DFT results

1. interfacial Co in the Ir(111)/N-TaN(0001) coincidence interface (N-terminated TaN, WC structure type), one solute atom per 1.02 nm², matched at 16:13 surface cells, rotated by 13.9°, TaN strained by 2.7% and 2.7%: RPBE (remark: not checked against measurements; an idealized interface, with no sites tried inside the TaN) lowest segregation energy, referenced to a substitutional site in bulk Ir (negative values favour segregation) -0.31 eV